First-principles data

formula	space group	case	method	result	measured
InIrRuY2	Imm2	99Ru Mössbauer spectrum	DFT-r2SCAN	isomer shift against Ru metal (Ru) 0.00 mm/s; quadrupole coupling (Ru) -0.38 mm/s; field gradient Vzz (Ru) -4.97 ×10²¹ V/m²; field gradient's asymmetry (Ru) 0.23	-
InAuCu2S4	I-42m	-	DFT-r2SCAN	formation energy -0.34 eV/atom	-
TaBiCaO6	P-31c	-	DFT-r2SCAN	volume 14.1 Å³/atom	-
LaAgO2	P63/mmc	-	DFT-r2SCAN	hole mass (in the ab plane) 3.5 m_e; hole mass (along c) 4.7 m_e	-
Cr2ZnGeO6	R3	-	DFT-HSE06	calculated least direct gap 4.31 eV	-
TiN	R3m	-	DFT-r2SCAN	unscreened plasma energy of free electrons 1.80 eV; least unscreened plasma energy over polarisations 1.60 eV; lowest plasmon 13.23 eV; plasmonic quality −ε1/ε2 at 633 nm 0.31; sunlight absorbed by an opaque piece 44 %; daylight through a 10 nm film 34 %	TiN (Fm-3m): plasma energy = 7 eV
CaNiCu2Ga4	R-3m	-	DFT-r2SCAN	formation energy -0.30 eV/atom	-
La2RuZnC	P4/mmm	-	DFT-r2SCAN	absorption of a small sphere in water (400 to 700 nm) 22 μm²/μm³; absorption of a small sphere in water (700 to 1350 nm) 4.7 μm²/μm³	-
PaTl2NaS4	P2/m	-	r2SCAN+rVV10	electrons per atom (filled shells, S 3p) 4.5; band centre from the valence band top (filled shells, S 3p) -2.13 eV	-
InAg2Ba3	Cmmm	-	DFT-r2SCAN	interband ε2 (3 eV) 7.8; interband ε2 (5 eV) 4.3	-
Fe2Te3Se	Pm	-	DFT-r2SCAN	magnetisation 0.001 T; spin polarisation at Fermi level -1 %	-
LiIrPbH6	F-43m	-	DFT-r2SCAN	formation energy -0.19 eV/atom	-